Computed values

bare Ru(0001) slab, reaction HfCl4 → HfCl3* + Cl* at a full inhibitor layer of trichloro(propyl)silane (bound by Si(nPr)Cl3 → SiC3H7Cl* + 2 Cl*; 1.3 per nm²), 1.57 nm² periodic slab model by optB88-vdW//r2SCAN+rVV10 (remark: not checked against measurements; a higher saddle may lie on the way; the inhibitors move aside, over an unknown barrier) => transition-state energy (relative to the separated reactants) -1.66 eV, activation barrier (from the adsorbed state) 0.39 eV, shift of the transition-state energy by the inhibitor (inhibited less uninhibited surface, each at its best site) 0.58 eV
amorphous Si3N4 with 4.3 NH2 and 4.3 NH per nm², carrying the product of N-H* + Ru(EtCp)(dmpd) → N-Ru(EtCp)* + Hdmpd, reaction Ru(EtCp)* + H2 → RuH* + EtCpH, 1.16 nm² periodic slab model by rev-vdW-DF2//r2SCAN+rVV10 (remark: not checked against measurements; a lower path may exist; its edge-sharing tetrahedra may be unusually reactive; one patch of a glass that a learned potential made; the precursor's own reaction is doubtful; the reference surface relaxed to a lower form; the slab has a lower form; the surface rearranged as it relaxed) => transition-state energy (relative to the separated reactants) 0.68 eV
amorphous SiO2 with 4.1 OH per 100 Å² of surface, reaction [C3H8Si]H* + RuO4 → [C3H8Si]ORuO2(OH)* at a full inhibitor layer of (dimethylamino)trimethylsilane (bound by SiMe3(NMe2) + H* → SiC3H9* + C2H7N; 2.8 per nm²), 1.45 nm² periodic slab model by HSE06-D3(BJ)//r2SCAN+rVV10 (remark: not checked against measurements; an unconfirmed saddle; one patch of a glass that a learned potential made; the slab has a lower form) => transition-state energy (relative to the separated reactants) 0.73 eV, activation barrier (from the adsorbed state) 1.13 eV
bare W(110), reaction MoOCl4 → MoOCl3* + Cl* at a full inhibitor layer of 3-hexyne (bound by hexyne → C6H9* + ½ H2; 3.4 per nm²), 1.48 nm² cell by optB88-vdW//r2SCAN+rVV10 (remark: not checked against measurements; its electronic state is in doubt) => transition-state energy (relative to the separated reactants) -0.37 eV
pristine TiN(100), reaction MoCl5 → MoCl4* + Cl* at a full inhibitor layer of acetylacetone (enol) (bound by Hacac → C5H7O2* + ½ H2; 3.4 per nm²), 1.78 nm² periodic slab model by rev-vdW-DF2//r2SCAN+rVV10 (remark: not checked against measurements) => transition-state energy (relative to the separated reactants) -0.41 eV, shift of the transition-state energy by the inhibitor (inhibited less uninhibited surface, each at its best site) 4.42 eV
amorphous Al2O3 with 7.2 OH per nm², reaction Mo(CO)6 → Mo(CO)5* + CO at a full inhibitor layer of ethanol (bound by EtOH + OH* → C2H5O* + H2O; 5.4 per nm²), 1.11 nm² cell by HSE06-D3(BJ)//r2SCAN+rVV10 (remark: not checked against measurements; a higher saddle may lie on the way; a surface atom is drawn up, over an unknown barrier; an unconfirmed saddle; one patch of a glass that a learned potential made; the slab has a lower form) => transition-state energy (relative to the separated reactants) 2.38 eV, activation barrier (from the adsorbed state) 2.99 eV
bare Co(0001) slab, reaction HfCl4 → HfCl3* + Cl* at a full inhibitor layer of bis(dimethylamino)dimethylsilane (bound by SiMe2(NMe2)2 → SiC6H17N2* + ½ H2; 0.7 per nm²), 1.47 nm² periodic slab model by r2SCAN+rVV10 (remark: not checked against measurements) => transition-state energy (relative to the separated reactants) -2.09 eV, activation barrier (from the adsorbed state) 0.31 eV, shift of the transition-state energy by the inhibitor (inhibited less uninhibited surface, each at its best site) -0.02 eV, reaction energy (from the separated reactants to the adsorbed products) -2.45 eV
bare C54-phase TiSi2(001), reaction [C6H6N]* + HfCl4 → Cl* + [C6H6N]HfCl3 at a full inhibitor layer of aniline (bound by aniline → C6H6N* + H*; 4.5 per nm²), less one molecule per cell,, 1.57 nm² periodic slab model by optB88-vdW//r2SCAN+rVV10 (remark: not checked against measurements; from a constrained structure, not a true saddle; the products lie above the transition state; the slab has a lower form) => transition-state energy (relative to the separated reactants) -0.35 eV
amorphous HfO2 with 6.7 OH per nm², reaction [C4H9O3P]H* + Hf(NMe2)4 → [C4H9O3P]Hf(NMe2)3* + HNMe2 (Hf(NMe2)4 = tetrakis(dimethylamido)hafnium) at a full inhibitor layer of butylphosphonic acid (bound by BuPO3H2 + OH* → PC4H10O3* + H2O; 3.3 per nm²), less one molecule per cell,, 1.19 nm² cell by rev-vdW-DF2//r2SCAN+rVV10 (remark: not checked against measurements; from a constrained structure, not a true saddle; one patch of a glass that a learned potential made; the top may be a constrained point on the way into the layer; the true top may be higher) => transition-state energy (relative to the separated reactants) -0.29 eV, activation barrier (from the adsorbed state) 0.57 eV
amorphous Ta2O5 with 4.7 OH per 100 Å² of surface, reaction MoCl5 → MoCl4* + Cl* at a full inhibitor layer of acetylacetone (enol) (bound by Hacac + OH* → C5H7O2* + H2O; 3.1 per nm²), less one molecule per cell,, 1.27 nm² periodic slab model by HSE06-D3(BJ)//r2SCAN+rVV10 (remark: not checked against measurements; from a constrained structure, not a true saddle; one patch of a glass that a learned potential made; the reference layer relaxed to a lower form; the slab has a lower form) => transition-state energy (relative to the separated reactants) -1.13 eV, activation barrier (from the adsorbed state) 0.43 eV
bare Cu(111) slab, reaction [C5H4N]* + Ru(dmbd)(CO)3 → [C5H4N]Ru(dmbd)(CO)2* + CO (Ru(dmbd)(CO)3 = tricarbonyl(2,3-dimethylbutadiene)ruthenium) at a full inhibitor layer of pyridine (bound by pyridine → C5H4N* + ½ H2; 4.7 per nm²), 1.48 nm² periodic slab model by optB88-vdW//r2SCAN+rVV10 (remark: not checked against measurements; from a constrained structure, not a true saddle) => transition-state energy (relative to the separated reactants) 1.92 eV, activation barrier (from the adsorbed state) 2.57 eV
hydroxylated monoclinic ZrO2(-111) facet bearing 4.5 bridging OH groups per square nanometer, reaction [C5H7O2]* + MoO2Cl2 → Cl* + [C5H7O2]MoO2Cl* at a full inhibitor layer of acetylacetone (enol) (bound by Hacac + OH* → C5H7O2* + H2O; 3.0 per nm²), 1.33 nm² periodic slab model by HSE06-D3(BJ)//r2SCAN+rVV10 (remark: not checked against measurements; an unconfirmed saddle) => transition-state energy (relative to the separated reactants) 0.07 eV, activation barrier (from the adsorbed state) 0.90 eV